DFT results

amorphous InGaZnO4 of low density (5.24 g/cm³), Ga atom (bonded to 4 O at 1.83 to 1.86 Å), defect-free, quenched sample 8 by HSE06 on r2SCAN geometries (remark: such values missed their lab check; a learned potential made the glass) -> ⁷¹Ga NMR quadrupolar coupling parameter C_Q -12.9 MHz